{"compound": "α-aluminium oxide", "space_group": "#167", "system": "Al-site Ni (Ni_Al), charge 0, spin 1/2, about C1 symmetry, nucleus: O with 3 Al at 1.83 to 1.93 Å and 1 Ni at 1.96 Å, 1.96 Å from the atom with the most spin", "method": "r2SCAN on HSE06 geometries", "quadrupole coupling eQVzz/h of ¹⁷O [MHz]": 2.83, "net spin on the atom (in its Voronoi cell) [electrons]": 0.064}
{"compound": "polar orthorhombic hafnium dioxide", "space_group": "#29", "system": "complex formed by Hf-site Sc and a vacancy on the O sublattice (Sc_Hf–V_O), charge +2, spin 1/2, on the O site with 3 Hf at a mean 2.10 Å, about C1 symmetry, nucleus: O with 3 Hf at 2.03 to 2.26 Å, 2.54 Å from the atom with the most spin", "method": "DD-PBE0 on HSE06 geometries", "remark": "the electron may be partly the host's own; the sign means little, as η is near 1", "quadrupole coupling eQVzz/h of ¹⁷O [MHz]": 2.23}
{"compound": "monoclinic zirconium oxide", "system": "complex formed by Zr-site Ti and an O interstitial (Ti_Zr–O_i), charge -1, spin 1/2, about C1 symmetry, nucleus: O with 3 Zr at 2.05 to 2.18 Å, 2.53 Å from the atom with the most spin", "method": "r2SCAN on HSE06 geometries", "remark": "this charge is never the stable one; the sign means little, as η is near 1", "quadrupole coupling eQVzz/h of ¹⁷O [MHz]": -0.78}
{"compound": "ordered Hf0.5Zr0.5O2", "space_group": "#7", "system": "complex formed by Hf-site Si and Hf-site W (Si_Hf–W_Hf), polar orthorhombic phase, Hf and Zr in alternate (001) planes, charge -1, spin 3/2, about C1 symmetry, nucleus: O with 2 Zr at 2.00 to 2.14 Å and 1 W at 2.06 Å, 2.06 Å from the atom with the most spin", "method": "PBEsol on HSE06 geometries", "remark": "the sign means little, as η is near 1", "quadrupole coupling eQVzz/h of ¹⁷O [MHz]": 2.06}